Simulation summary

When La1 O3 Y1 in P3m1, trigonal (+1% uniaxial strain along [0001]) is calculated with PBEsol (remark: doubtful), the hole mass (harmonic mean over directions) is 1.681 m_e.
When Al7 As4 Sb3 in R3m, rhombohedral (+1% biaxial strain in the (0001) plane, other dimensions held) is calculated with optB88-vdW, the hole mass (harmonic mean over directions) is 0.228 m_e.
We ran r2SCAN+D3(BJ) on B3 Ga1 N3 P1 in P3m1, trigonal (on the lattice of AlB3N3P) and found that its hole mass (harmonic mean over directions) is 0.551 m_e.
We ran PBE on Al1 In1 O3 in R3c, rhombohedral (+4.5% biaxial strain in the (0001) plane, other dimensions held) and found that its hole mass (harmonic mean over directions) is 2.785 m_e, its energy relative to the unstrained cell is 57.71 meV/atom and its mean in-plane stress, positive in tension is 18.02 GPa.
When a 2D slab of Te2 W1 (+3% uniaxial strain along a shortest lattice vector, other dimensions held) is calculated with PBEsol, the hole mass (harmonic mean over directions) is 0.394 m_e, the energy relative to the unstrained cell is 8.598 meV/atom and the uniaxial stress, positive in tension is 2.541 N/m.
We ran r2SCAN+D3(BJ)-ATM on Zn5S3Se2 in R3m (at 1 GPa) and found that its hole mass (harmonic mean over directions) is 0.390 m_e.
We ran MS2 on Ga1 S1 in R3m, rhombohedral and found that its hole mass (harmonic mean over directions) is 0.434 m_e.
When Cd1 Mg1 O3 Sn1 in Pmm2, orthorhombic is calculated with PBEsol, the hole mass (harmonic mean over directions) is 1.388 m_e.
When Ca1 O3 Ti1 in Imma, orthorhombic is calculated with rSCAN (remark: doubtful), the hole mass (harmonic mean over directions) is 1.885 m_e.
We ran PBE on O2 Si1 in Ima2, orthorhombic (-1.6% biaxial strain in the (001) plane) (remark: doubtful) and found that its hole mass (harmonic mean over directions) is 3.442 m_e.
We ran rev-vdW-DF2 on cubic RuO₄ and found that its hole mass (harmonic mean over directions) is 3.858 m_e.
When InScAl2Sb4 in Pmm2 is calculated with PBE, the hole mass (harmonic mean over directions) is 0.315 m_e.